formula & symmetry & theory & result \\
\hline
Bi1 Cr2 Cs1 O8 & C2/m & r²SCAN & electron m* (∥ b) 0.70 mₑ; electron effective mass along a 1.3 mₑ \\
B6 Ba3 O16 Si2 & P1̄ & r²SCAN & me* at 33° from the ab-plane normal 0.52 mₑ; electron effective mass in a direction tilted 33 degrees from the a axis 0.67 mₑ; me* at 9° from b 0.79 mₑ \\
As1 Li1 Na2 & P6₃/mmc & r²SCAN & ab-plane effective electron mass 0.18 mₑ; conduction-band effective mass along c 0.13 mₑ \\
Ge2 O8 Pa1 Tb1 & I4̄m2 & r²SCAN & conduction-band effective mass along c 15 mₑ \\
Pb2CdO2Br2 & C2/m & r2SCAN+rVV10 & electron effective mass in a direction tilted 7 degrees from the a axis 0.29 mₑ; electron m* (∥ b) 0.40 mₑ; me* at 7° from the ab-plane normal 1.8 mₑ \\
La1 Nd2 O4 Pr1 Se3 & Amm2 & r²SCAN & electron effective mass along a 0.098 mₑ; electron m* (∥ b) 1.7 mₑ; conduction-band effective mass along c 3.1 mₑ \\
Co1 Li3 Na2 O4 & Pnnm & r2SCAN+U & conduction-band effective mass along c 24 mₑ \\
Br6 K1 Rb1 Tc1 & P3̄1c & r2SCAN+rVV10 & ab-plane effective electron mass 18 mₑ; conduction-band effective mass along c 17 mₑ \\